Calculated properties

formula & space group & case & theory & remark & defect formation energy [eV] \\
\hline
SrGe2As2 & - & V_{Sr}^{0} in a sheet, 35-atom cell, from the pure elements & revTPSS & doubtful: it includes the strain energy of another functional's geometry & 2.99 \\
orthorhombic SrMgAgAl2 & Imm2, #44 & V_{Sr}^{0}, 25-atom cell, from the pure elements & rev-vdW-DF2 & doubtful: it includes the strain energy of another functional's geometry & 3.16 \\